DFT results

antifluorite Rb2S in Fm-3m; GGA-PBE; electron effective mass m* 0.34 m₀
tetragonal ordered KI0.5Cl0.5 in P4/mmm; GGA-PBE; electron effective mass m* 0.40 m₀
tetragonal Lu2VAsO8 in I-4m2; GGA-PBEsol; electron effective mass m* 2.14 m₀
rhombohedral ordered Sc0.5Ga0.5N in R-3m, at 4 GPa; TASK; electron effective mass m* 0.50 m₀
trigonal CdBeSSe in P3m1; GGA-PBEsol; electron effective mass m* 0.18 m₀
hexagonal ordered Ge0.5Si0.5C in P-6m2, -1% uniaxial strain along [1-100]; PBE+D3(BJ); electron effective mass m* 0.40 m₀
chalcopyrite ZnGeP2; GGA-PBE (remark: doubtful); electron effective mass m* 0.35 m₀
rhombohedral ordered AlSb0.75As0.25 in R3m; GGA-PBE; electron effective mass m* 0.09 m₀